Simulation summary

formula & system & functional & remark & magnetic moment of the Co solute [μB] \\
\hline
Co occupying the Al sublattice at the Σ9 (221)[1-10] symmetric tilt boundary of CsCl-structured NiAl & solute coverage 1.35 atoms/nm² & LDA & a lower structure may exist & 0.98 \\